With rev-vdW-DF2, we obtain for a two-dimensional (2D) nanosheet of ScTaS₄ (P2/m) (1 ML) a cleavage energy Ecl of 0.36 J m-2. Calculations on a neutral missing Ag atom (site 1 of 2) in AuAg₄Al (Cmmm) (36-atom host supercell) with HSEsol yield a near-Fermi-level density of states (DOS, window half-width ≈ 0.4 eV) of 0.261 states/eV per atom. With HSE12s, we obtain for a film, in (001) orientation, of CsAuTe (approx. thickness 14 Å, Rb instead of the outermost Cs) an ionization potential of 4.31 eV. Calculations on the (0001) surface of Mn3Ni (P63/mmc) (3.9 Å film) with GGA-PBEsol yield a near-Fermi-level density of states (DOS, window half-width ≈ 0.2 eV) of 1.669 states/eV per atom. With WC, we obtain for the (101) surface of Pt4NiAu (P4/mmm) (10.7 Å film) a calculated bandgap energy of 0.00 eV. With HSE, we obtain for a Na atom occupying a Sr lattice site in SrCaGa₄ (F-43m) (25% Na doping) a near-Fermi-level density of states (DOS, window half-width ≈ 0.4 eV) of 0.394 states/eV per atom. With TPSS, we obtain for SrCa₂O₃ (P-3m1) a hole eff. mass (directional harmonic avg.) of 0.841 mₑ. Calculations on a Cr atom occupying a Zn lattice site in copper zinc silicon sulfide (Pmn2₁) (substitution level 1/4) with r2SCAN+rVV10 yield a net magnetic moment of the simulation cell (spin only) of 4 μB and a maximum local spin moment of 3.463 μB. With HSE, we obtain for the CdZn₄O₅(100) surface (I-4) (film thickness 7.3 Å) a calculated minimum vertical band gap of 2.293 eV. With GGA-PBEsol, we obtain for neutral interstitial C in BaPdP (P2₁3) (24-atom host supercell) a near-Fermi-level density of states (DOS, window half-width ≈ 0.4 eV) of 0.435 states/eV per atom. With GGA-PBEsol, we obtain for a Si atom occupying a Ge lattice site in Sc₄Ge₂O (I4/mmm) (substitution level 1/10) a substitution energy E_sub of 0.25 eV. With r2SCAN+D3(BJ)-ATM, we obtain for Ca₂Ag₆Zn (P-3m1) (remark: doubtful) a near-Fermi-level density of states (DOS, window half-width ≈ 0.2 eV) of 0.226 states/eV per atom. With HSE, we obtain for a Cr atom occupying a Nb lattice site in L10 NbIr (substitution level 1/16) a substitution energy E_sub of 1.47 eV. Calculations on the InGaTe₂(101) surface (I4/mcm) (film thickness 7.8 Å) with MGGAC yield an electron affinity of 3.96 eV. Calculations on the (11-20) surface of KLi2LuSb2 (P-3m1) (4.6 Å film) with HSE yield a calculated bandgap energy of 1.52 eV. Calculations on Bi substituting for Nb (site 2 of 2) in Hf3Zr2Nb2N7 (R3m) (25% Bi) with r²SCAN yield an average distance from the impurity site to the 6 nearest atoms of 3.048 Å and a volume change per atom of 5.995 %.